1. NbPd2 (I4/mmm): PET-OMat-S (machine-learned potential) frequency of the lowest Γ-point optical mode (negative values denote imaginary frequencies) 147.5 1/cm
2. MoPtTe4 (P-3m1): r2SCAN+rVV10 frequency of the lowest Γ-point optical mode (negative values denote imaginary frequencies) 30.73 1/cm
3. AlGa2Ni2 (P-3m1): r²SCAN frequency of the lowest Γ-point optical mode (negative values denote imaginary frequencies) 150.8 1/cm
4. As2AuBa2Hg (P-6m2): SevenNet-0 (machine-learned potential) frequency of the lowest Γ-point optical mode (negative values denote imaginary frequencies) -35.38 1/cm
5. Ag2AlCu (P4mm): PET-MAD-S 1.6 (machine-learned potential) (remark: doubtful: it relaxed to a cell whose proportions differ from the given one's by over 8%) frequency of the lowest Γ-point optical mode (negative values denote imaginary frequencies) 95.15 1/cm
6. CuGe3Sr (I4mm): PBEsol frequency of the lowest Γ-point optical mode (negative values denote imaginary frequencies) 95.34 1/cm, ab-plane electron-phonon resistivity at 300 K 11.49 micro-ohm cm, c-axis resistivity due to electron-phonon scattering at 300 K 78.65 micro-ohm cm, total EPC strength λ 0.372, electron mean free path λ (300 K) 11.52 nm
7. Br2FeH4O2 (C2/m): PBEsol frequency of the lowest Γ-point optical mode (negative values denote imaginary frequencies) 36.14 1/cm
8. CuC4N3 (Ima2): rVV10 frequency of the lowest Γ-point optical mode (negative values denote imaginary frequencies) 60.23 1/cm
9. Ba2Ge (Fm-3m): PET-OMAD-S (machine-learned potential) frequency of the lowest Γ-point optical mode (negative values denote imaginary frequencies) 87.91 1/cm
10. MgSr5 (P4/mmm): PBEsol frequency of the lowest Γ-point optical mode (negative values denote imaginary frequencies) 43.94 1/cm
11. F2N2O6Zr (P-3m1): SevenNet-0+D3(BJ) (machine-learned potential) frequency of the lowest Γ-point optical mode (negative values denote imaginary frequencies) -95.05 1/cm
12. Ti4GaSiC2 (P-6m2): PBEsol frequency of the lowest Γ-point optical mode (negative values denote imaginary frequencies) 109.4 1/cm, ab-plane electron-phonon resistivity at 300 K 15.81 micro-ohm cm, c-axis resistivity due to electron-phonon scattering at 300 K 30.98 micro-ohm cm, total EPC strength λ 0.222, electron mean free path λ (300 K) 10.10 nm
13. Li3Sb (Fm-3m), +3.6% shear strain between [110] and [001]: optPBE-vdW frequency of the lowest Γ-point optical mode (negative values denote imaginary frequencies) 145.3 1/cm
14. Rb3CrO3F3 (R3): HISS frequency of the lowest Γ-point optical mode (negative values denote imaginary frequencies) 62.28 1/cm
15. MgPt2Ti (P4/mmm): PBEsol frequency of the lowest Γ-point optical mode (negative values denote imaginary frequencies) 78.34 1/cm
16. Ga2AlP2As (Imm2): PET-OMat-S (machine-learned potential) frequency of the lowest Γ-point optical mode (negative values denote imaginary frequencies) 96.07 1/cm, lattice thermal conductivity (κxx + κyy + κzz)/3 at 300 K 34.51 W/(m·K), directionally averaged lattice thermal conductivity at 300 K without isotope scattering 35.26 W/(m·K)
17. Fe4TaTi (F-43m): SevenNet-0 (machine-learned potential) frequency of the lowest Γ-point optical mode (negative values denote imaginary frequencies) 93.08 1/cm
18. F6Tl2Zr (P-3m1): r²SCAN frequency of the lowest Γ-point optical mode (negative values denote imaginary frequencies) 33.26 1/cm, mean electronic dielectric constant ε∞ 2.912, long-wavelength refractive index n∞ averaged over polarisation directions 1.706, birefringence Δn (ne − no) -0.036
19. Hg2SeTe (P3m1), on the lattice of Cd2SeTe: PBEsol frequency of the lowest Γ-point optical mode (negative values denote imaginary frequencies) 14.90 1/cm
20. Al3AsP2 (P3m1): PET-OMAD-S (machine-learned potential) frequency of the lowest Γ-point optical mode (negative values denote imaginary frequencies) 70.93 1/cm
21. Al4GeSnO10 (Amm2): r²SCAN frequency of the lowest Γ-point optical mode (negative values denote imaginary frequencies) 141.7 1/cm, mean electronic dielectric constant ε∞ 3.224, long-wavelength refractive index n∞ averaged over polarisation directions 1.796
22. MoNb3W2 (P2/m), +2.25% strain along the [001] axis, no transverse cell relaxation: PBEsol frequency of the lowest Γ-point optical mode (negative values denote imaginary frequencies) 103.9 1/cm
23. wurtzite OZn, +1% strain along the [1-100] axis, no transverse cell relaxation: PET-OMAD-S+D3(BJ) (machine-learned potential) frequency of the lowest Γ-point optical mode (negative values denote imaginary frequencies) 83.82 1/cm
24. AgAl2LaZn (I-4m2): PBEsol frequency of the lowest Γ-point optical mode (negative values denote imaginary frequencies) 59.91 1/cm, ab-plane electron-phonon resistivity at 300 K 17.38 micro-ohm cm, c-axis resistivity due to electron-phonon scattering at 300 K 14.82 micro-ohm cm, total EPC strength λ 0.360, electron mean free path λ (300 K) 8.896 nm
25. Al2Cu (I4_1/amd): PBEsol frequency of the lowest Γ-point optical mode (negative values denote imaginary frequencies) 18.99 1/cm
26. Co2LaSi2Zr (P-3m1): SevenNet-l3i5 (machine-learned potential) frequency of the lowest Γ-point optical mode (negative values denote imaginary frequencies) 92.74 1/cm
27. Na3S3SeV (R3m): HSE06 frequency of the lowest Γ-point optical mode (negative values denote imaginary frequencies) 42.94 1/cm
28. HKSn (Ama2): r²SCAN frequency of the lowest Γ-point optical mode (negative values denote imaginary frequencies) 40.45 1/cm
29. In2Ga2PSb3 (P3m1): vdW-DF2 frequency of the lowest Γ-point optical mode (negative values denote imaginary frequencies) 26.92 1/cm
30. B2FeMn3 (Fmm2), (001) biaxial strain, ε∥ = +2%, ε⊥ = 0: r²SCAN frequency of the lowest Γ-point optical mode (negative values denote imaginary frequencies) 234.7 1/cm
31. Ga3AlSb4 (P-4m2): PBEsol frequency of the lowest Γ-point optical mode (negative values denote imaginary frequencies) 48.14 1/cm, lattice thermal conductivity (κxx + κyy + κzz)/3 at 300 K 28.59 W/(m·K), lattice thermal conductivity perpendicular to the c axis at 300 K 28.52 W/(m·K), directionally averaged lattice thermal conductivity at 300 K without isotope scattering 29.21 W/(m·K)
32. GaIn3P3Sb (Pmm2): PET-OMAD-S (machine-learned potential) frequency of the lowest Γ-point optical mode (negative values denote imaginary frequencies) 42.27 1/cm, lattice thermal conductivity (κxx + κyy + κzz)/3 at 300 K 10.76 W/(m·K), directionally averaged lattice thermal conductivity at 300 K without isotope scattering 10.86 W/(m·K)